DFT results

DFT (PBEsol) gives PNbO₄ (Cmmm, orthorhombic) a ΔEf of -2.12 eV atom⁻¹.
PET-OMAD-S (machine-learned potential) predicts that ordered Ta₀.₅Nb₀.₅N (Pc, monoclinic) has a ΔEf of -1.29 eV atom⁻¹.
r²SCAN+D3(BJ) gives GeSiAs₂Cl₂ (Pmm2, orthorhombic) a ΔEf of -0.06 eV atom⁻¹.
r²SCAN+rVV10 predicts that B₄N₃As (Amm2, orthorhombic) has a ΔEf of -0.34 eV atom⁻¹.
PET-OMat-S (machine-learned potential) predicts that SbGa3Al2N6 (Cm) has a ΔEf of -0.50 eV atom⁻¹.
DFT (PBE) predicts that PbSnAsBi (R3m, rhombohedral) has a ΔEf of 0.15 eV atom⁻¹.
DFT (PBE) predicts that LuIn₂GaO₆ (R3, rhombohedral) (remark: doubtful) has a ΔEf of -2.04 eV atom⁻¹.
r2SCAN meta-GGA gives Ti₄Pt₃PdSi₈ (Pm, monoclinic) a ΔEf of -0.49 eV atom⁻¹.
PET-OMAD-S (machine-learned potential) gives Hf₂Ru₅N₇ (C2/m, monoclinic) a ΔEf of -0.22 eV atom⁻¹.
rev-vdW-DF2 gives PbSiPAs (R3m) a ΔEf of 0.05 eV atom⁻¹.
DFT-LDA predicts that AuGaTe₂ (P-6m2, hexagonal) has a ΔEf of 0.25 eV atom⁻¹.
DFT (PBE) predicts that In₂AgCuCl₈ (P-4, tetragonal) has a ΔEf of -0.89 eV atom⁻¹.